compound  symmetry  case  method  remark  result
4H-SiC  P63mc  N on C's site next to Sc on Si's site, 4H polytype, charge 0, on the C site with 4 Si at 1.88 to 1.90 Å and the Si site with 4 C at 1.88 to 1.89 Å  r2SCAN  such values missed their lab check  initial-state EB(defective) − EB(pristine) for C 1s, averaged over 2 atoms 3.5 Å from the defect center 0.14 eV; initial-state EB(defective) − EB(pristine) for C 1s, averaged over 2 atoms 3.8 Å from the defect center 0.06 eV; Si 2p initial-state CLS (binding-energy scale, perfect-crystal reference) of one atom at a distance of 4.7 Å from the defect centre 0.24 eV
C  No. 227  nearest-neighbor B_C–Ge_C pair, charge 0, spin 1/2, about C3v symmetry, nucleus: C with 1 B at 1.54 Å and 3 C at 1.54 Å, 1.54 Å from the atom with the most spin, mean of 3 alike  HSE06  -  smallest-magnitude principal component of the carbon-13 HFC tensor -4.02 MHz; middle principal component of the carbon-13 HFC tensor (ordered by magnitude) -4.98 MHz; ¹³C hyperfine principal value Azz (largest in magnitude) 10.7 MHz; core polarisation term of the ¹³C isotropic HFCC -4.29 MHz
Pt(CH2CHCH2)2 adsorbed on Pt(111)  -  -  rev-vdW-DF2  -  shortest platinum-platinum bond from adsorbate to surface 2.60 angstrom; shortest C–Pt bond length between adsorbate and surface 2.10 angstrom; r_max(Pt–C), adsorbate-internal bonds 2.21 angstrom; longest C–C bond in the adsorbed species 1.50 angstrom
perovskite BaTiO3 with 4 Na for Ba and 4 Ta for Ti in 8 formula units  -  one quasi-random cell, stress-free, space group Cc  PBEsol  not checked against measurements  softest optical mode frequency at Γ (40 atoms per cell, LO-TO splitting not included) 60 1/cm; frequency of the hardest optical Γ mode in the 40-atom cell with no LO-TO correction 909 1/cm
missing Si atom near the SiO2/4H-SiC(1-100) interface  -  on the 4H-SiC side, 5.6 Å from interface 2, site with 4 C nearest neighbors  HSE06  one site in one model; a metastable level; the defect moves or rebonds away from this site; this method missed its lab check; includes rebonding  Franck–Condon level for 0 → -1 above the valence band top of 4H-SiC 3.02 eV; E_relax after vertical transition (0 → -1) 0.96 eV; Franck–Condon level for -1 → 0 above the valence band top of 4H-SiC 1.07 eV; E_relax after vertical transition (-1 → 0) 0.99 eV; 1D configuration coordinate offset ΔQ, charge states 0/-1 9.5 amu^½ Å
Si(111) surface with each topmost Si atom bonded to one Cl atom  -  etch step (*Si)3SiCl + H2O(g) → (*Si)3Si(OH) + HCl(g) (H2O replacing Cl), cell area 1.15 nm²  r2SCAN+rVV10  this method missed its lab check on barriers  reaction barrier measured from the adsorbed initial state 1.09 eV; transition state energy ETS referenced to the free reactants 0.95 eV; reverse barrier from the adsorbed products 1.12 eV; overall activation energy (maximum energy rise from any state to any later state, desorption included) 1.09 eV
MgO  No. 225  nearest-neighbor N_O–Ti_Mg pair, charge +2, spin 1/2, about C2v symmetry, nucleus: Ti with 5 O at 1.98 to 2.01 Å and 1 N at 2.00 Å, part of the defect, 2.0 Å from the atom with the most spin  PBEsol on HSE06 geometries  not checked against measurements  quadrupole coupling constant eQV_zz/h for titanium-47 -15.4 MHz
(0001)-oriented wurtzite-type Al0.67Sc0.33N between Ru(0001) electrodes at zero bias  -  8 cation planes thick, ordered alloy with zigzag chains of the rarer cation, hcp Ru strained to fit the film, abrupt single-domain model, with 1/3 N removed for each outermost cation at its top interface, polarized away from the top interface  HSE06 band edges on the r2SCAN+rVV10 line-up  this method missed its lab check  Φn (P pointing away from the interface) 1.66 eV; φBn at the interface where P points from the film into the electrode 2.09 eV; hole Schottky barrier height with polarization pointing away from the interface 2.58 eV; hole injection barrier at the electrode to which the polarization points 2.16 eV
polar orthorhombic (Pca2_1) HfO2, Al on 3.12% of cation sites, Sc on 3.12% of cation sites, compensating O vacancies on 1.56% of O sites  -  zero external stress, random alloy modelled by one Hf30AlScO63 SQS  r2SCAN  not checked against measurements  B_VRH 207 GPa; G_VRH 108 GPa
zinc-blende GaP  F-43m  Si on Ga's site next to a vacancy of Ga, charge -2, Cs symmetry, atom: the defect's Si, with 4 P as neighbours  r2SCAN  -  highest single-atom vibrational wavenumber with all other atoms frozen 388 1/cm; Einstein wavenumber along the intermediate principal axis (all other atoms fixed) 352 1/cm; lowest principal Einstein frequency of the atom with the rest of the lattice held fixed 351 1/cm
Ga7AlAs8  F-43m  Sb on Ga's site, an ordered alloy, on the 4a site with 4 As neighbours at a mean 2.46 Å  DD-RSH-CAM  a further charge may be stable  maximum stable charge state, q_max 2 e; lower limit of the stable charge states 0.00 e
amorphous gallium zinc oxide with an atomic Ga:Zn ratio of 5:1  -  O atom (bonded to 2 Ga and 1 Zn; 2.73 Å from the defect) at interstitial H (charge +1; as a hydroxyl; nearest metals Ga at 2.3 Å, Zn at 2.3 Å, Ga at 2.6 Å, Ga at 2.7 Å and Ga at 2.8 Å)  LAK on r2SCAN geometries  such values missed their lab check; a learned potential made the glass; includes a lasting rearrangement of the glass  ¹⁷O quadrupolar coupling constant C_Q -2.89 MHz
ferroelectric orthorhombic HfO2  -  nearest-neighbor La_Hf–V_O pair, charge 0, spin 1/2, on the O site with 3 Hf at a mean 2.10 Å, about C1 symmetry, nucleus: O with 4 Hf at 2.04 to 2.25 Å, 5.47 Å from the atom with the most spin  HSE06  the electron may be partly the host's own  ¹⁷O isotropic hyperfine coupling constant -8.62 MHz; ¹⁷O dipolar hyperfine coupling T (A∥ = a_iso + 2T) -1.46 MHz; quadrupolar coupling constant χ of oxygen-17 -1.05 MHz; EFG asymmetry (Vxx − Vyy)/Vzz 0.30; N↑ − N↓ in the atom's Voronoi cell 0.009 electrons; site-projected net spin of s character (PAW sphere) 0.001 electrons
the aqueous cleavage of the Ga-N bond of Ga(OH)2(H2O)-NHGa(OH)2(H2O) (a cluster model of GaN) by HO2⁻ (keeping its O-O bond)  -  3 further explicit waters, etchant at 1 mol/L, a path on which the metal first binds the new group  LC-ωPBE-D3(BJ)/SMD//B3LYP-D4  this method missed its lab check; includes the metal's uptake of water; the metal may hold too few waters; forms with a further bridge, which can be much lower, were left out  free energy at 25 °C of the intermediate with the bond unbroken and a new non-aqua ligand on the metal centre, relative to the isolated reactants -48.1 kJ/mol
unpassivated (10-10) face of wurtzite ZnO  -  ordered monolayer of the alcohol C4H10O (R-OH → RO* + H*, R = butyl, H* on a surface anion)  r2SCAN+rVV10 on rev-vdW-DF2 geometries  not checked against measurements; a small difference, which magnifies errors; at one density or more, protons moved, so the layer isn't quite the equation's product  ΔE_rxn per additional molecule for a coverage change from 2.98 to 3.98 nm⁻² (exothermic if negative) -1.8 eV; ΔE_rxn per additional molecule for a coverage change from 3.98 to 4.47 nm⁻² (exothermic if negative) -1.4 eV
one Ca atom on free-standing monolayer 1T-PtSe2 with two Se vacancies, one in each face and as close as they can be  -  -  rev-vdW-DF2 on r2SCAN+rVV10 geometries  not checked against measurements; leaving the opening costs more  through-plane migration barrier across the sheet from the landing site 1.35 eV
CH3OH on the (110) surface of molybdenum precovered with 1.7 C6H6 species per nm²  -  supercell area of 1.75 nm²  RPBE//rev-vdW-DF2  the same calculation in rev-vdW-DF2 missed its lab check on clean surfaces; the clean surface's cell may differ in width  ΔE_ads relative to the clean surface (positive = weaker adsorption) 0.29 eV
amorphous indium gallium oxide with an atomic In:Ga ratio of 1:2  -  O atom (of a hydroxyl; neighbours In at 2.18 Å (which has 5 O), In at 2.21 Å (5 O); H at 0.970 Å; 0.97 Å from the defect) at interstitial H (charge -1; as a hydroxyl; nearest metals Ga at 2.3 Å, In at 2.5 Å, In at 2.5 Å, In at 2.8 Å and Ga at 3.1 Å)  HSE06 on r2SCAN geometries  such values missed their lab check; a learned potential made the glass; metals trap two of the electrons, and in HSE06 such forms are almost never as stable as charge +1; includes a lasting rearrangement of the glass  ¹⁷O quadrupolar coupling constant C_Q 7.35 MHz; electric-field-gradient (EFG) asymmetry η 0.66
adsorbed AlCl4 → adsorbed AlCl3 + adsorbed Cl on η2-CuAl(001) with Al/Cu termination, lattice axes labelled so that b < c < a  -  -  optB88-vdW//rev-vdW-DF2  the same calculation in rev-vdW-DF2 missed its lab check  intrinsic activation energy of the surface step, from the adsorbed reactant 0.03 eV
TaN(001)/a-Al2O3/TaN(001) (+4.8 O/nm²)  -  O atom (bonded to 1 Si at 1.69 Å, 1 Al at 1.84 Å and 1 Ta at 2.23 Å; bonded to the added Si; 2.1 Å into the amorphous Al2O3 from the electrode's outer plane) at Si on Al's site (2.9 Å into the amorphous Al2O3 from the electrode's outer plane) in a stack  LAK ΔSCF on r2SCAN geometries  atoms' shifts narrowly missed their lab check; one small model of the interface; the stack has a lower, rebuilt form; the shift's zero is unsure by a few tenths of an eV  ΔBE(O 1s) vs. the defect-free a-Al2O3 average at 3–5.5 Å from the metal 0.60 eV
Cu (110) surface, no adsorbates  -  etch step CH3F(g) → CH3 (on 2 Cu) + F (on 2 Cu) (CH3F breaking its C-F bond), 1.08 nm² supercell  RPBE//r2SCAN+rVV10  not checked against measurements  energy of adsorption before the reaction step (negative if bound) 0.17 eV; reaction energy relative to the separated reactants -0.30 eV; ΔE_rxn for the same dissociation from isolated reactants to the lowest-energy product located (not necessarily the bonding shown in the equation) -0.52 eV
IrAl  Pm-3m  W on Ir's site  RPBE on r2SCAN geometries  not checked against measurements; may not be converged with the cell's size  solution energy of W relative to bulk W and bulk Ir 2.01 eV
gaseous Pt(CO)2(thf)  -  name: dicarbonyl(tetrahydrofuran)platinum  ωB97M-V without VV10//ωB97X-D3(BJ)  -  magnitude of the dipole moment 4.35 D
gaseous Sb(NH2)2  -  name: diamidoantimony  binary-encounter-Bethe (BEB) theory on Hartree-Fock orbitals with an ωB97M-V threshold  this method missed its lab check  σ_max (total electron-impact ionization) 9.83 Å²
(0001) surface of GaN with three quarters of the outermost gallium atoms bonded to NH2 and the remainder to NH3  -  band of the torsion of NH2 bonded to Ga (mixed with the Ga-N stretch of NH2 bonded to Ga; the 2nd highest in wavenumber of 4 such; one mode per cell), 1.0 nm² surface cell  rev-vdW-DF2  not checked against measurements; the slab has an unscreened polarization field  infrared band strength per cell for out-of-plane polarisation 0.1 km/mol
alpha-Al2O3  No. 167  nearest-neighbor Hf_Al–V_Al pair, charge -3, spin 1/2, about C1 symmetry, nucleus: Hf with 6 O at 1.91 to 2.26 Å, part of the defect and with the most spin  HSE06  hardly checked against measurements for such a metal; the orbital term is left out, and may be large; the isotropic part lacks core polarization  Hf-177 isotropic HFCC -119 MHz; ¹⁷⁷Hf dipolar HFC A_dip (A∥ = A_iso + 2A_dip) -20.2 MHz
wurtzite AlN  P63mc  B on Al's site next to C on N's site, charge 0, C1 but nearly Cs symmetry, atom: the defect's B, with 1 C and 3 N as neighbours  HSE06 at r2SCAN's lattice  -  highest single-atom vibrational wavenumber with all other atoms frozen 773 1/cm
Al(C2H5)3 on the Al-terminated (100) surface of RuAl precovered with 11.2 F/nm²  -  supercell area of 1.07 nm²  rev-vdW-DF2  the layer rearranges into a higher form than its reference, and a lower one may exist; it may split as it lands  net atoms-in-molecules (AIM) charge of the adsorbate 0.22 e; adsorption-induced work function change -0.81 eV; highest harmonic wavenumber of the adsorbate 3054 1/cm
reaction 1/2 [Al(N(CH3)2)3]2(g) + Ni(CH2CHCH2)2(g) → NiAl(s) + 3 CH3NCH2(g) + 2 C2H2(g) + 3/2 H2(g) + 2 CH3(g)  -  -  rev-vdW-DF2  this method missed its lab check, putting depositions too far uphill  E_elec(products) − E_elec(reactants) 10.59 eV; Gibbs free energy of reaction at 200 °C and 1 bar partial pressure of each gas 4.33 eV; Gibbs free energy of reaction at 300 °C and 1 bar partial pressure of each gas 3.22 eV; Gibbs free energy of reaction at 400 °C and 1 bar partial pressure of each gas 2.10 eV
protolytic cleavage of a ligand from Al(CH3)2Cl by CH3C(O)OH yielding Al(CH3C(O)O)(CH3)2 and HCl in the gas phase  -  -  PBE0-D3(BJ)//ωB97X-D3(BJ)  -  enthalpy change of the reaction at 298 K -42.6 kJ/mol
Fe 3-atom cluster on α-cristobalite SiO2(101) with 4.9 F per square nanometre  -  most stable horizontal arrangement  r2SCAN+rVV10  the flat form isn't level  minimum Fe–Fe distance within the cluster 2.21 angstrom; min. distance to a surface fluorine atom 2.04 angstrom; cluster net charge from Bader analysis 0.79 e; net spin magnetisation of the cluster by Hirshfeld partitioning 8.1 μB; adhesion energy relative to the free cluster frozen in its supported geometry (positive = bound) 0.72 eV
o-phase Hf0.5Zr0.5O2 with W(001) top and bottom electrodes and 6.0 added O per nm²  -  W vacancy (in the electrode's outer plane that the polarization points towards; nearest its centre are O at 1.4 Å, W at 2.2 Å and O at 2.3 Å) in a stack  PBEsol on r2SCAN geometries  atoms' shifts narrowly missed their lab check; one small model of the interface; the stack has a lower, rebuilt form; includes a wider rearrangement of the stack; atoms move off their sites  defect-induced W 4f core-level binding-energy shift without final-state effects, for an individual atom 3.5 Å from the defect centre 0.05 eV; defect-induced W 4f core-level binding-energy shift without final-state effects, for an individual atom 3.7 Å from the defect centre -0.21 eV; defect-induced Zr 3d core-level binding-energy shift without final-state effects, for an individual atom 3.8 Å from the defect centre 0.10 eV; defect-induced O 1s core-level binding-energy shift without final-state effects, for an individual atom 3.8 Å from the defect centre 0.46 eV; defect-induced O 1s core-level binding-energy shift without final-state effects, for an individual atom 3.9 Å from the defect centre -0.33 eV